Simulation summary

1. (10-11)-oriented calcia surface in No. 194, thickness t = 8.3 Å: HSE conduction band minimum below the vacuum level 2.5 eV [experiment: CaO (Fm-3m): electron affinity = 0.8 eV (approximate)]
2. (11-20)-oriented Cd1 Mg1 S1 Te1 surface in No. 160, thickness t = 8.6 Å: r²SCAN conduction band minimum below the vacuum level 3.6 eV
3. (100)-oriented Ge1 Si2 Sn1 surface in No. 42, H-terminated 12.1 Å slab: r2SCAN+rVV10 conduction band minimum below the vacuum level 3.8 eV
4. Mo5 Se8 Te2, neutral Te-on-Se antisite defect (TeSe) (site 4 of 8) in a sheet, 30 atoms/cell: GGA-PBEsol (remark: doubtful) conduction band minimum below the vacuum level 3.7 eV
5. (001)-oriented orthorhombic TlO4Cl surface, thickness t = 11.2 Å: r²SCAN conduction band minimum below the vacuum level 2.2 eV
6. (010)-oriented As1 B4 P2 Sb1 surface in No. 8, thickness t = 6.7 Å: r²SCAN conduction band minimum below the vacuum level 4.8 eV
7. SrSnS3 in R-3, (11-20) surface, 10.2 Å film: HSE conduction band minimum below the vacuum level 4.4 eV
8. (10-10)-oriented Ba1 Sb1 Tl1 surface in No. 186, thickness t = 8.4 Å: WC conduction band minimum below the vacuum level 2.3 eV